First-principles data

crystal; space group; method; remark; result
YNb2Ge2; I4/mmm; PET-OMat-S (machine-learned potential); -; "arithmetic mean of the Voigt and Reuss shear moduli 38.19 GPa; Young's modulus E in the Hill approximation 103.7 GPa; elastic modulus C11 139.7 GPa; elastic modulus C12 132.5 GPa; elastic modulus C13 79.85 GPa; elastic modulus C33 237.9 GPa"
Ga3InAs2Sb2; Pmm2; PBEsol; -; "arithmetic mean of the Voigt and Reuss shear moduli 28.92 GPa; Young's modulus E in the Hill approximation 73.89 GPa; ν_H 0.277; calculated Vickers hardness (empirical relation) 4.368 GPa; v_L (polycrystal) 4.126 km s⁻¹; aggregate shear-wave velocity V_S 2.291 km s⁻¹"
MgTe; R3m; PBEsol; -; "arithmetic mean of the Voigt and Reuss shear moduli 11.37 GPa; Young's modulus E in the Hill approximation 30.90 GPa; elastic modulus C11 53.13 GPa; elastic modulus C12 30.48 GPa; elastic modulus C13 26.03 GPa"
Cu2InGaSe2S2; Fmm2; PBEsol; -; "arithmetic mean of the Voigt and Reuss shear moduli 28.34 GPa; Young's modulus E in the Hill approximation 75.40 GPa; maximum phonon frequency at Γ (simulation cell) 324.2 cm⁻¹; energy of mixing ΔE_mix (reference states: Cu2InGaS4 and Cu2InGaSe4, both in space group I-42m) 6.848 meV per atom; ν_H 0.330; v_L (polycrystal) 4.608 km s⁻¹"
ZrAuCu; I4mm; SevenNet-0 (machine-learned potential); -; "arithmetic mean of the Voigt and Reuss shear moduli 19.74 GPa; Young's modulus E in the Hill approximation 56.77 GPa; elastic modulus C11 159.7 GPa; elastic modulus C12 149.6 GPa; elastic modulus C13 145.4 GPa; elastic modulus C33 181.7 GPa"
SrAuZn2Sn; Imm2; PET-MAD-S 1.6 (machine-learned potential); -; "arithmetic mean of the Voigt and Reuss shear moduli 23.52 GPa; Young's modulus E in the Hill approximation 62.33 GPa; ν_H 0.325; v_L (polycrystal) 3.389 km s⁻¹; aggregate shear-wave velocity V_S 1.725 km s⁻¹; elastic-constant Debye temperature T_D 204.0 K"
ordered Ge0.1Si0.9; R3m; PET-OMat-S (machine-learned potential); -; "arithmetic mean of the Voigt and Reuss shear moduli 58.87 GPa; Young's modulus E in the Hill approximation 143.2 GPa; elastic modulus C11 170.4 GPa; elastic modulus C12 45.35 GPa; elastic modulus C13 36.63 GPa; elastic modulus C33 178.6 GPa"
Mn4Fe2AlPb; I4/mmm; HSE06; doubtful; "arithmetic mean of the Voigt and Reuss shear moduli 48.88 GPa; Young's modulus E in the Hill approximation 120.0 GPa; maximum phonon frequency at Γ (simulation cell) 263.2 cm⁻¹; ν_H 0.228; v_L (polycrystal) 4.443 km s⁻¹; aggregate shear-wave velocity V_S 2.638 km s⁻¹"